r2SCAN meta-GGA run on FeOF in P4_12_12 (remark: not the ground state) finished: largest spin moment on one atom = 4.044 μB [measured: FeOF (P42/mnm): ordered moment 4.8 μB (for Fe, 4.2 K)]
DFT-LDA run on CrSeBr in C2/m finished: largest spin moment on one atom = 2.964 μB, hole mass (harmonic mean over directions) = 1.766 m_e
PBE+U run on Cd3FeGe2O8 in Pmc21 finished: largest spin moment on one atom = 3.760 μB
BEEF-vdW run on PdF2-type NiF2 in Pa-3 finished: largest spin moment on one atom = 1.723 μB [measured: NiF2 (rutile, P42/mnm): ordered moment 2 μB (for Ni)]
Hartree-Fock run on CaMnSb2 in P4/nmm finished: largest spin moment on one atom = 4.721 μB
DFT (PBEsol) run on Li2CrF4 in C2/m finished: largest spin moment on one atom = 3.564 μB
WC run on CaPuO4 in R-3m finished: largest spin moment on one atom = 2.202 μB
r2SCAN meta-GGA run on CoGa2S4 in I-4, spins parallel finished: largest spin moment on one atom = 2.413 μB
HSE06+D3(BJ) run on HfVBr6 in P-31m, spins parallel finished: largest spin moment on one atom = 2.581 μB
DD-r2SCANH run on Cs2KCrBrCl5 in I4mm finished: largest spin moment on one atom = 3.021 μB
DFT-LDA run on K2AgMnBr6 in C2/m, spins ferromagnetic finished: largest spin moment on one atom = 3.741 μB
r2SCAN meta-GGA run on V2TaNbO8 in Cmm2, spins alternating (110) planes finished: largest spin moment on one atom = 1.737 μB, energy relative to the ferromagnetic start = 58.99 meV per V atom
HSE06 hybrid DFT run on BaCaMnCoO5 in I4/mmm, +2% uniaxial strain along [001], other dimensions held finished: largest spin moment on one atom = 3.526 μB
HSEsol run on CrHfF6 in I4/mmm, spins ferromagnetic finished: largest spin moment on one atom = 3.757 μB
mBEEF run on Rb2NaFeBr6 in Fm-3m (remark: not the ground state) finished: largest spin moment on one atom = 3.952 μB
SCAN+rVV10 run on Rb2RuI6 in Fm-3m finished: largest spin moment on one atom = 1.418 μB
HSE06 hybrid DFT run on In2Ga2ZnCuO8 in Pm, +1% uniaxial strain along [010] finished: largest spin moment on one atom = 0.773 μB
HSE06 hybrid DFT run on VCoSb in F-43m, spins up-up-down-down finished: largest spin moment on one atom = 1.738 μB
DFT-LDA run on rhombohedral LaCrO3 (remark: doubtful: the result may have an error that comes from the set-up or the analysis) finished: largest spin moment on one atom = 2.151 μB [measured: LaCrO3 (perovskite, Pnma): ordered moment 2.8 μB (for Cr)]
DFT-LDA run on double perovskite Ba2DySbO6 finished: largest spin moment on one atom = 4.869 μB
DFT (PBEsol) run on PbMn2F6 in P-31m, spins alternating (0001) planes finished: largest spin moment on one atom = 4.538 μB, energy relative to the ferromagnetic start = -2.15 meV per Mn atom
optPBE-vdW run on C10H2CuF12O4 in P-1, at 4 GPa finished: largest spin moment on one atom = 0.567 μB
DFT-LDA run on Cu2NiO2 in C2/c, spins up-down-up-down finished: largest spin moment on one atom = 1.147 μB, energy relative to the parallel start = 66.77 meV per Ni atom
r2SCAN+rVV10 run on Li14Mn2O9 in P-3, +2% biaxial strain in the (0001) plane finished: largest spin moment on one atom = 3.981 μB, energy relative to the unstrained cell = 3.326 meV/atom, mean in-plane stress, positive in tension = 2.824 GPa
DFT (PBEsol) run on CuMnPO5 in P-1 finished: largest spin moment on one atom = 3.488 μB
AK13 run on Ca2MnSbO6 in C2/m, +2.4% shear strain between [001] and [010] (remark: not the ground state) finished: largest spin moment on one atom = 3.794 μB
DFT (PBEsol) run on Mg2MnWO6 in P21/c, spins ferromagnetic finished: largest spin moment on one atom = 4.212 μB
r2SCAN meta-GGA run on Zr2Ti2CrN5 in Cm, spins parallel finished: largest spin moment on one atom = 2.305 μB
DFT-LDA run on Y3Ni2MnAl3 in P-62m, spins 120° spiral finished: largest spin moment on one atom = 1.871 μB
PBEsol+SOC run on Cu4MnSi2S7 in C2 finished: largest spin moment on one atom = 4.178 μB, largest orbital moment on one atom, in size = 0.003 μB
HSE06 hybrid DFT run on VSnSe4 in C2/m, on the lattice of VPtSe4 finished: largest spin moment on one atom = 1.739 μB
PBE+U run on Na4Mn3ZnF12 in Im-3m finished: largest spin moment on one atom = 4.660 μB